{"compound": "RhGd", "space_group": "No. 221", "method": "r²SCAN", "cohesive energy [eV per atom]": 5.51}
{"compound": "rock-salt CsF", "expt.": "cohesive energy = 169 kcal/mol (six-coordinate structure)", "method": "r²SCAN", "cohesive energy [eV per atom]": 3.63}
{"compound": "B2 ZrRu", "space_group": "Pm-3m", "system": "on the r2SCAN structure", "method": "RPA", "cohesive energy [eV per atom]": 6.95}
{"compound": "C40 TaSi2", "system": "r2SCAN-optimized structure", "method": "RPA", "cohesive energy [eV per atom]": 6.10}